At the vdW-DF level, calcium substituting for magnesium in rubidium magnesium manganese fluoride Rb2MgMnF6 [#225] (substituted fraction x = 1/4) (remark: doubtful: it includes the strain energy of another functional's geometry) shows a substitution energy of -1.13 eV.
At the MACE-MPA-0 (machine-learned potential) level, In substituting for Sb (site 2 of 3) in GeSb3Se6 [P1] (1 in 9) (remark: doubtful: it includes the strain energy of another functional's geometry) shows a substitution energy of -0.25 eV.
At the WC level, phosphorus substituting for boron in platinum boride Pt3B [#182] (substituted fraction x = 1/6) (remark: doubtful: it includes the strain energy of another functional's geometry) shows a substitution energy of 0.36 eV.
According to r2SCAN, iodine substituting for sulfur (2-fold site) in ordered In0.5Al0.5S [#12] (substituted fraction x = 1/16) (remark: doubtful) has a substitution energy of 1.01 eV.
At the WC level, sulfur substituting for chlorine (site 1 of 2) in zirconium nickel chloride Zr6NiCl15 [#229] (substituted fraction x = 1/30) (remark: doubtful: it includes the strain energy of another functional's geometry) shows a substitution energy of 0.83 eV.
According to LDA, arsenic substituting for germanium (9-fold site) in scandium nickel germanide Sc3Ni4Ge4 [#71] (substituted fraction x = 1/12) (remark: doubtful: it includes the strain energy of another functional's geometry) has a substitution energy of -0.70 eV.
At the BLYP level, antimony substituting for tellurium in ordered MgSe0.5Te0.5 [#123] (substituted fraction x = 1/8) shows a substitution energy of 1.98 eV.
At the r2SCAN level, tantalum substituting for scandium in zircon-type scandium orthovanadate (substituted fraction x = 1/6) shows a substitution energy of 3.31 eV.
At the r2SCAN level, Pt substituting for Li (site 1 of 3) in Li7TaO6 [R3] (1 in 28) shows a substitution energy of 6.36 eV.
According to r2SCAN, antimony substituting for sulfur in potassium sulfhydrate (KHS) [#63] (substituted fraction x = 1/8) has a substitution energy of 3.13 eV.
At the SOGGA level, Pb substituting for Ge in Hf3Ta2Ge3 [P63/mcm] (1 in 12) (remark: doubtful: it includes the strain energy of another functional's geometry) shows a substitution energy of 2.43 eV.
According to PBEsol, tungsten substituting for molybdenum in V3Mo intermetallic [#225] (substituted fraction x = 1/8) has a substitution energy of 0.08 eV.